Crystal  System  Method  Remark  Reaction energy of the ligand's uptake [eV]
(111) facet of BaF2  reaction BaCl* + F* + HCl(g) → BaCl2* + HF(g) at a top Ba atom (originally bonded to 7 F), lateral cell area of 1.48 nm²  ωB97M-V//r2SCAN+rVV10  not checked against measurements  -0.23
Cl-covered GaN(0001) having three Cl atoms for each four uppermost Ga  reaction Ga* + Cl* + iPrOH(g) → Ga(OiPr)* + HCl(g) at a top Ga atom (originally bonded to 3 N and 2 Cl), lateral cell area of 1.05 nm²  HSE06-D3(BJ)//r2SCAN+rVV10  not checked against measurements; the polar slab has an unscreened field  0.50
β-ZrF4(100) surface  reaction Zr(OiPr)3* + F* + iPrOH(g) → Zr(OiPr)4* + HF(g) at a top Zr atom (originally bonded to 6 F), lateral cell area of 1.54 nm²  rev-vdW-DF2//r2SCAN+rVV10  not checked against measurements; a state may be metastable  0.08
MgF2(110)  reaction Mg(OiPr)* + F* + iPrOH(g) → Mg(OiPr)2* + HF(g) at a top Mg atom (originally bonded to 5 F), 1.58 nm² cell  rev-vdW-DF2//r2SCAN+rVV10  not checked against measurements; a state may be metastable  1.22
α-AlF3(01-12) at its fivefold site  reaction Al(CF3COO)2* + F* + CF3COOH(g) → Al(CF3COO)3* + HF(g) at a top Al atom (originally bonded to 5 F), 1.92 nm² cell  RPBE//r2SCAN+rVV10  not checked against measurements; a state may be metastable  1.23
(01-12) facet of InF3  reaction In(SCH3)* + F* + CH3SH(g) → In(SCH3)2* + HF(g) at a top In atom (originally bonded to 6 F), lateral cell area of 1.17 nm²  r2SCAN+rVV10  not checked against measurements  0.08
(111) facet of SrF2  reaction Sr* + F* + HI(g) → SrI* + HF(g) at a top Sr atom (originally bonded to 7 F), lateral cell area of 1.29 nm²  ωB97M-V//r2SCAN+rVV10  not checked against measurements  -0.29
(0001) facet of LaF3  reaction La(OH)2* + F* + H2O(g) → La(OH)3* + HF(g) at a top La atom (originally bonded to 9 F), lateral cell area of 1.33 nm²  r2SCAN+rVV10  not checked against measurements  0.74
fluorinated bixbyite In2O3(111) with 3.4 F/nm²  reaction In* + N2H4(g) → In(N2H4)* at a top In atom (originally bonded to 3 O and 3 F), lateral cell area of 1.78 nm²  rev-vdW-DF2//r2SCAN+rVV10  not checked against measurements; a state may be metastable  -0.83
fluorinated α-Al2O3(0001), with 10.2 F per nm²  reaction Al* + F* + HCOOH(g) → Al(HCOO)* + HF(g) at a top Al atom (originally bonded to 3 F and 3 O), in a rebuilt form of the surface, 1.37 nm² cell  ωB97M-V//r2SCAN+rVV10  not checked against measurements; the surface has many rebuilt forms, and lower ones may exist  -1.17
β-ZrF4(100) with one ZrF4 adunit  reaction Zr* + F* + H2(g) → ZrH* + HF(g) at the added Zr atom (originally bonded to 6 F), lateral cell area of 1.54 nm²  RPBE//r2SCAN+rVV10  not checked against measurements  1.90
fluorinated monoclinic HfO2(-111), with 18.3 F per nm²  reaction Hf* + F* + Si(CH3)3(OCH3)(g) → Hf(OCH3)* + SiF(CH3)3(g) at a top Hf atom (originally bonded to 6 F; already out on the surface, 6.3 Å from its lattice site), in a rebuilt form of the surface, 1.31 nm² cell  rev-vdW-DF2//r2SCAN+rVV10  not checked against measurements; includes a rearrangement of the surface; the surface has many rebuilt forms, and lower ones may exist; the surface is metastable, as it has a lower form  -0.26
CuCl2(001)  reaction Cu* + Cl* + Hacnac(g) → Cu(acnac)* + HCl(g) (acnac = 4-iminopent-2-en-2-olate) at a top Cu atom (originally bonded to 4 Cl), 1.67 nm² cell  HSE06-D3(BJ)//r2SCAN+rVV10  not checked against measurements; a lower magnetic state may exist; its electronic state is in doubt  1.06
bare bixbyite Y2O3(111)  reaction YCl3* + N2H4(g) → YCl3(N2H4)* at a top Y atom (originally bonded to 5 O), 1.94 nm² cell  RPBE//r2SCAN+rVV10  not checked against measurements; a state may be metastable  0.11
fluorinated beta-Ga2O3(010), 11.6 F/nm²  reaction Ga(NH2)2* + F* + NH3(g) → Ga(NH2)3* + HF(g) at a top Ga atom (originally bonded to 3 F and 2 O), lateral cell area of 1.37 nm²  ωB97M-V//r2SCAN+rVV10  not checked against measurements; a state may be metastable; the surface is metastable, as it has a lower form  0.51
LaCl3(10-10)  reaction La(PEt3)* + PEt3(g) → La(PEt3)2* at a top La atom (originally bonded to 8 Cl), 1.96 nm² cell  rev-vdW-DF2//r2SCAN+rVV10  not checked against measurements; a state may be metastable  -0.30
(001) facet of SnF4  reaction Sn(C2H5)* + F* + Zn(C2H5)2(g) → Sn(C2H5)2* + ZnF(C2H5)(g) at a top Sn atom (originally bonded to 6 F), lateral cell area of 1.65 nm²  r2SCAN+rVV10  not checked against measurements; a state may be metastable  0.59
F/NH-terminated β-Si3N4(0001) (6.0 F/nm², 6.0 NH/nm²)  reaction Si* + F* + SiBr4(g) → SiBr* + SiFBr3(g) at a top Si atom (originally bonded to 3 N and 1 F), lateral cell area of 1.50 nm²  rev-vdW-DF2//r2SCAN+rVV10  not checked against measurements  0.18
fivefold site of FeF3(01-12)  reaction Fe(hfac)2* + F* + Hhfac(g) → Fe(hfac)3* + HF(g) at a top Fe atom (originally bonded to 5 F), lateral cell area of 1.33 nm²  r2SCAN+rVV10  not checked against measurements; a state may be metastable; crowded by its periodic images  0.09
CrF3(01-12) at its fivefold site  reaction Cr* + F* + Hhfac(g) → Cr(hfac)* + HF(g) at a top Cr atom (originally bonded to 5 F), 1.27 nm² cell  ωB97M-V//r2SCAN+rVV10  not checked against measurements  -1.57
(110) face of alpha-PdCl2  reaction Pd(OCH3)* + Cl* + CH3OH(g) → Pd(OCH3)2* + HCl(g) at a top Pd atom (originally bonded to 4 Cl), lateral cell area of 1.55 nm²  RPBE//r2SCAN+rVV10  not checked against measurements  0.80
(10-14) facet of MgCl2  reaction Mg(SCH3)* + Cl* + CH3SH(g) → Mg(SCH3)2* + HCl(g) at a top Mg atom (originally bonded to 5 Cl), lateral cell area of 1.56 nm²  ωB97M-V//r2SCAN+rVV10  not checked against measurements  0.67
(100) facet of AgCl  reaction Ag* + TMEDA(g) → Ag(TMEDA)* (TMEDA = tetramethylethylenediamine) at a top Ag atom (originally bonded to 4 Cl), lateral cell area of 1.81 nm²  ωB97M-V//r2SCAN+rVV10  not checked against measurements; the whole slab distorted, so it may not be the real surface  -1.42
(110) facet of NiF2  reaction Ni* + F* + HNMe2(g) → Ni(NMe2)* + HF(g) at a top Ni atom (originally bonded to 5 F), lateral cell area of 1.20 nm²  r2SCAN+rVV10  not checked against measurements  1.30